Simulation summary

Q: What does r2SCAN+rVV10 give for Ba3I3Sb [Pmmm]?
A: The average volume per atom is 48.6 Å3/atom.